First-principles data

WC run on orthorhombic AgHfSc(001) surface [Pnma, orthorhombic], 6.0 Å thick finished: density of states within about 0.2 eV of the Fermi level = 2.139 states/eV per atom
r²SCAN+SOC run on hexagonal TiB2, Li dopant on a Ti site, substituted fraction x = 1/8 finished: density of states within about 0.4 eV of the Fermi level = 0.173 states/eV per atom
r²SCAN+D3(BJ) run on monoclinic Sb2AsS2 [C2/m, monoclinic], Au dopant on a Sb site (3-fold site), substituted fraction x = 1/12 finished: substitution energy = 1.65 eV
HSE12s run on tetragonal SnVTi(001) surface [I4/mmm, tetragonal], 21.4 Å thick finished: density of states within about 0.2 eV of the Fermi level = 0.459 states/eV per atom
hybrid DFT (HSE06) run on monoclinic AlGa2B2As5 [Cm, monoclinic] finished: shortest distance between two atoms = 2.089 Å
LAK run on Zr5Pb3Sn [P63/mcm] finished: density of states within about 0.4 eV of the Fermi level = 0.548 states/eV per atom
DFT-PBEsol run on ScTiNi [Pnma], (001) surface, 11.0 Å film finished: density of states within about 0.2 eV of the Fermi level = 1.136 states/eV per atom
PET-OMat-S (machine-learned potential) run on triclinic Fe5Mn2 [P-1, triclinic] finished: shear modulus (Hill average) = 79.36 GPa, Young's modulus (Hill average) = 207.8 GPa, Poisson's ratio (Hill average) = 0.309, longitudinal speed of sound in a polycrystal = 5.909 km/s, transverse speed of sound in a polycrystal = 3.105 km/s, elastic Debye temperature = 461.9 K
DFT-PBEsol run on cubic TaKO3 [Pm-3m, cubic], Zr dopant on a Ta site, substituted fraction x = 1/8 (remark: doubtful) finished: net spin moment of the cell = 0.312 μB, largest spin moment on one atom = 0.028 μB
DFT-PBEsol run on tetragonal ordered La3In0.75Ga0.25 [P4/mmm, tetragonal] finished: density of states within about 0.4 eV of the Fermi level = 1.205 states/eV per atom
DFT (r2SCAN) run on Zn6SeTe5 [Cm], neutral Te vacancy (site 5 of 5), 36-atom cell, from the pure elements finished: formation energy = 3.31 eV
DFT (r2SCAN) run on tetragonal GaZnAu2Sr [I-4m2, tetragonal] finished: volume = 21.5 Å³ per atom
DFT (r2SCAN) run on hexagonal Mn6CaAs4 [P-6m2, hexagonal], neutral missing Mn atom (11-fold site), 33-atom supercell, referenced to the pure elements (remark: not the ground state) finished: formation energy = 0.80 eV
DFT-PBEsol run on tetragonal Mn4WNb5(101) surface [P4/mmm, tetragonal], 9.0 Å thick finished: net magnetic moment = 0.42 μB per atom
DFT-PBEsol run on monoclinic NiRhV4Ta2 [Pm, monoclinic] finished: longitudinal speed of sound in a polycrystal = 5.775 km/s, transverse speed of sound in a polycrystal = 3.072 km/s, elastic Debye temperature = 424.3 K
SOGGA11 run on tetragonal Co2CrTi [P4/mmm, tetragonal], neutral missing Co atom, simulation box of 32 atoms finished: density of states within about 0.4 eV of the Fermi level = 0.927 states/eV per atom, spin polarisation near the Fermi level = 49.92 %, net spin moment of the cell = 29.09 μB, largest spin moment on one atom = 2.183 μB